Calculated properties

Ti(NMe2)4 adsorbed on Si(111), with one Cl on each top Si atom, molecular adsorption, coverage 0.87 nm⁻²
functional: r2SCAN+rVV10
remark: the gap nearly closes, so it's sensitive to the cell and method
shortest nonbonded distance from adsorbate H to surface Cl: 2.86 Å
largest change in Ti-N bond length on adsorption: -0.014 Å

gaseous FeBr(CO)4, name: bromotetracarbonyliron
functional: binary-encounter-Bethe (BEB) theory on Hartree-Fock orbitals with an ωB97M-V threshold
remark: not checked against measurements
total electron-impact ionization cross section at 10 eV: 0.206 Å²
total electron-impact ionization cross section at 12 eV: 0.919 Å²
total electron-impact ionization cross section at 15 eV: 2.34 Å²